r2SCAN+rVV10 gives BaY2Te4 (Pnma) a bulk over shear modulus of 1.95, a longitudinal sound speed of 3.66 km/s, a transverse sound speed of 2.02 km/s, a mean sound speed of 2.25 km/s, a Debye temperature of 204 K and a minimum lattice thermal conductivity of 0.40 W/(m K).
r2SCAN meta-GGA predicts that Y2Pt4Al3 (No. 64) has a field gradient Vzz (Y) of 2.99 ×10²¹ V/m² and a field gradient's asymmetry (Y) of 0.40.
r2SCAN meta-GGA gives CuAgGa4 (No. 123) a plasma frequency of 7.21 eV, a rms Fermi velocity of 11.3 ×10⁵ m/s, a resistivity times mean free path of 11.1 ×10⁻¹⁶ Ω m², a lowest plasma frequency of 6.26 eV, a highest plasma frequency of 7.65 eV and a resistivity times mean free path along best axis of 9.96 ×10⁻¹⁶ Ω m².
HSE06 hybrid DFT predicts that RbNaMnCl6 (No. 149) has a calculated least direct gap of 2.47 eV.
r2SCAN meta-GGA gives ZnAs (No. 8) a states at the Fermi level of 0.091 per eV per atom.
r2SCAN meta-GGA gives Na3Ta2NbN6 (No. 12) a mean Bader basin volume (Na) of 7.9 Å³, a mean Bader basin volume (Ta) of 9.8 Å³, a mean Bader basin volume (Nb) of 9.8 Å³ and a mean Bader basin volume (N) of 14.9 Å³.
r2SCAN+rVV10 predicts that Cs2BaTlSb2 (No. 26) has a nearest neighbours (Tl–Sb) of 3.10 Å, a nearest neighbours (Ba–Sb) of 3.51 Å and a nearest neighbours (Cs–Sb) of 3.69 Å.
HSE06 hybrid DFT gives NaTlP2O7 (No. 2) a calculated least direct gap of 3.68 eV, a calculated band gap with spin-orbit coupling of 3.56 eV and a calculated least direct gap with spin-orbit coupling of 3.69 eV.
r2SCAN+rVV10 predicts that RbKGeSe3 (P-1) has a hole mass (at 5° from a) of 1.1 m_e, a hole mass (at 5° from the normal to the ab plane) of 5.6 m_e and a hole mass (at 6° from the normal to the ac plane) of 14 m_e.
r2SCAN meta-GGA gives HfZr2NbN (P4/mmm) a nearest neighbours (Hf–N) of 2.20 Å, a nearest neighbours (Zr–N) of 2.26 Å and a nearest neighbours (Zr–Nb) of 3.15 Å.
HSE06 hybrid DFT predicts that MgZn4S5 (No. 156) has a calculated least direct gap of 3.45 eV and a calculated band gap with spin-orbit coupling of 3.43 eV.
r2SCAN meta-GGA predicts that La3Ni3Ge2 (No. 63) has a mean Bader basin volume (La) of 23.5 Å³, a mean Bader basin volume (Ni) of 20.0 Å³ and a mean Bader basin volume (Ge) of 23.4 Å³.
r2SCAN meta-GGA predicts that KIrF6 (No. 148) has a volume of 14.6 Å³/atom.
r2SCAN meta-GGA predicts that TiRhAl (No. 189) has an absorption of a small sphere in water (400 to 700 nm) of 12 μm²/μm³ and an absorption of a small sphere in water (700 to 1350 nm) of 3.4 μm²/μm³.
r2SCAN shifted to the HSE06 gap gives Ba2MgB2S6 (C2/m) a refractive index at long wavelengths of 2.19, an electronic permittivity of 4.79, a refractive index at 589 nm of 2.28, a birefringence at long wavelengths of 0.305, a birefringence at 589 nm of 0.366 and a Abbe number of 17.
r2SCAN meta-GGA gives CoMn3N4 (I-42m) a site moments (Co) of -1.94 μB and a site moments (N) of -0.16 μB.
r2SCAN meta-GGA predicts that FrCuZrS3 (No. 63) has an electron mass (along a) of 0.33 m_e, an electron mass (along b) of 7.8 m_e and an electron mass (along c) of 8.3 m_e.
r2SCAN+rVV10 predicts that LaSb3 (C2/m) has an interband ε2 (3 eV) of 16 and an interband ε2 (5 eV) of 7.8.
HSE06 hybrid DFT gives C19H13ClN2 (P-1) a calculated band gap of 3.37 eV.
r2SCAN meta-GGA gives Sc4Rh2Cu3 (No. 12) a calculated band gap of 0.00 eV.
r2SCAN meta-GGA predicts that YScRh (Pnma) has a mean interband ε2 from 800 to 2500 nm of 32.
HSE06 hybrid DFT predicts that Cs2CdNp2S6 (No. 12) has a calculated band gap of 2.40 eV.
r2SCAN meta-GGA predicts that SrPdIn (No. 62) has a quadrupole coupling size (In) of 138 MHz and a highest NQR line (In) of 23.0 MHz.
r2SCAN meta-GGA predicts that Sc4Ni2PtAu (No. 166) has a log moment slope with log volume of 12.5 and a hydrostatic bulk modulus of 123 GPa.